rev-vdW-DF2 run on Ir(cyclo[C(CHCH3)CHCHCHCH])(cod) adsorbed on Ir(111), cod: 1,5-cyclooctadiene finished: nearest-neighbor distance from adsorbate Ir to surface Ir = 2.57 Å, d(C_ads–Ir_surf), shortest = 2.09 Å, d_max(C-C) within the adsorbate = 1.54 Å, r_max(Ir–C), adsorbate-internal bonds = 2.23 Å